Simulation summary

[r2SCAN+rVV10] wurtzite AlN:B with 16.7% cation substitution and B columns running along the c axis, stress-free, Al40B8N48 cell, single domain (remark: not checked against measurements): piezoelectric constant e33 = 1.42 C/m², piezoelectric constant e31 = -0.53 C/m², piezoelectric constant e15 = -0.19 C/m², piezoelectric constant e31,f of a clamped film = -0.98 C/m²